Calculated properties

orthorhombic Ag1 Cu2 Pt4 Ti3 (#47) by DFT-PBEsol => density of states N(E) averaged over approximately EF ± 0.4 eV 0.650 states/eV per atom, polycrystalline shear modulus in the Voigt-Reuss-Hill approximation 71.09 GPa, isotropic Young's modulus in the Voigt–Reuss–Hill (VRH) scheme 190.1 GPa, highest Γ-point phonon frequency of the simulation cell 268.6 cm^-1, polycrystalline Poisson's ratio ν (Hill average) 0.337, longitudinal wave velocity of the polycrystalline aggregate 4.672 km s⁻¹
trigonal Mo3 Se2 Te6 Ti1 (#156), uniaxial strain ∥ [1-100]: -1% by r²SCAN+rVV10 => density of states N(E) averaged over approximately EF ± 0.4 eV 0.246 states/eV per atom, E(ε) − E(0) 0.922 meV atom⁻¹, tension-positive uniaxial stress -1.166 GPa
orthorhombic Ag2 Cu1 Sb1 Te4 (#65) by DFT (r2SCAN) => density of states N(E) averaged over approximately EF ± 0.4 eV 0.469 states/eV per atom, highest Γ-point phonon frequency of the simulation cell 138.3 cm^-1
trigonal Hf1 Mo3 Se2 Te6 (#156) by hybrid DFT (HSE06) => density of states N(E) averaged over approximately EF ± 0.4 eV 0.130 states/eV per atom
trigonal Mo3 S7 Sn1 Te1 (#156), uniaxial [1-100] strain of +1%, laterally clamped by HISS+SOC => density of states N(E) averaged over approximately EF ± 0.4 eV 0.058 states/eV per atom
VSn (Cmmm) by DFT (r2SCAN) => density of states N(E) averaged over approximately EF ± 0.4 eV 0.700 states/eV per atom
orthorhombic Ag5 Cu1 Hf6 (#35) by optB88-vdW => density of states N(E) averaged over approximately EF ± 0.4 eV 0.519 states/eV per atom
VMoP2 (Pmm2), 1 + 1 superlattice by DFT-PBEsol => density of states N(E) averaged over approximately EF ± 0.4 eV 0.498 states/eV per atom, polycrystalline shear modulus in the Voigt-Reuss-Hill approximation 136.7 GPa, isotropic Young's modulus in the Voigt–Reuss–Hill (VRH) scheme 337.5 GPa, orientationally averaged unscreened plasma frequency 4.142 eV, ρ × λ (directional average) 12.28 10⁻¹⁶ Ω m², polycrystalline Poisson's ratio ν (Hill average) 0.235
rhombohedral B4 Ga3 Sb7 (#160) by DFT (r2SCAN) => density of states N(E) averaged over approximately EF ± 0.4 eV 0.070 states/eV per atom
trigonal S5 Te3 Ti4 (#156), uniaxial [11-20] strain of +2.4%, laterally clamped by DFT (LDA) => density of states N(E) averaged over approximately EF ± 0.4 eV 0.564 states/eV per atom, E(ε) − E(0) 4.209 meV atom⁻¹, tension-positive uniaxial stress 2.602 GPa
monoclinic Ge5 P6 Si1 (#8) by DFT (LDA) => density of states N(E) averaged over approximately EF ± 0.4 eV 0.074 states/eV per atom
cubic O1 Sc1 Y3 (#221) by DFT-PBEsol => density of states N(E) averaged over approximately EF ± 0.4 eV 1.125 states/eV per atom